Computed values

r²SCAN gives (Mg, Zr)-codoped w-GaN with Mg on 8.33% and Zr on 8.33% of cation sites ((0001) film at -2% biaxial strain, one quasi-random Ga40Mg4Zr4N48 cell, single domain) (remark: not checked against measurements) an e33 of 0.85 C m⁻², an e31 of -0.64 C m⁻², an e15 of -0.41 C m⁻² and a piezoelectric stress constant e31,f of a clamped thin film of -0.90 C m⁻².
harmonic transition-state theory on r²SCAN+rVV10//rev-vdW-DF2 predicts that the reaction CH2CHC(O)CCHC* + O* → CHCHC(O)CCHC* + OH* on Mo(110) (remark: the same calculation in rev-vdW-DF2 missed its lab check on barriers) has a log10 of the forward rate constant in s⁻¹ at 200 °C, per site at unit coverages of -0.4, a log10 of the forward rate constant in s⁻¹ at 300 °C, per site at unit coverages of 1.9, a log10 of the forward rate constant in s⁻¹ at 400 °C, per site at unit coverages of 3.6 and a common logarithm of the rate constant of the back reaction in s⁻¹ per site, at 300 °C and unit coverages of 6.6.